1. Co<sub>4</sub>Ge<sub>4</sub>NbW<sub>3</sub> (Pm, No. 6): r²SCAN formation enthalpy -0.04 eV atom⁻¹
2. Ta2W3Si10 (C2/m): OFR2 (remark: doubtful: it includes the strain energy of another functional's geometry) formation enthalpy -0.33 eV atom⁻¹
3. Co<sub>6</sub>ScTi<sub>5</sub> (Immm, No. 71): r²SCAN formation enthalpy -0.42 eV atom⁻¹
4. CdZn2STeSe (I212121): HSE06 formation enthalpy -0.57 eV atom⁻¹
5. RuPt (R-3m): r2SCAN+rVV10 (remark: doubtful: it includes the strain energy of another functional's geometry) formation enthalpy 0.10 eV atom⁻¹
6. Ag<sub>2</sub>Cu<sub>2</sub>Te<sub>4</sub>Ti (C2, No. 5): r²SCAN formation enthalpy -0.35 eV atom⁻¹
7. CdCsLiTe<sub>2</sub> (I-4m2, No. 119): optB88-vdW (remark: doubtful: it includes the strain energy of another functional's geometry) formation enthalpy -1.01 eV atom⁻¹
8. Ga<sub>2</sub>SnSrZn (Imm2, No. 44): r2SCAN+SOC formation enthalpy -0.40 eV atom⁻¹